DFT results

| formula | space group | theory | result |
|---|---|---|---|
| InRh2Si2 | I4/mmm | r2SCAN | number of 3p electrons per silicon atom in filled states 2.6; occupied Si 3p band centre relative to E_F -5.39 eV |
| Ba5In2Al2IrO13Cl | P63/mmc | r2SCAN | shortest Al–O bond length 1.72 Å; shortest Ir–O bond length 1.98 Å; shortest In–O bond length 2.07 Å; shortest Ba–O bond length 2.78 Å; shortest Ba–Cl bond length 3.01 Å |
| AsCHfNb | P-6m2 | r2SCAN | CIELAB lightness 75; CIE a* 4; CIE b* 7; C*_ab 8 |
| C15H14BrNO4 | P1 | r2SCAN+rVV10 | ratio of bulk modulus to shear modulus 1.98; longitudinal sound velocity 3.52 km s⁻¹; transverse speed of sound 1.93 km s⁻¹; mean sound speed 2.16 km s⁻¹; θ_D 304 K; minimum lattice thermal conductivity 0.92 W m-1 K-1 |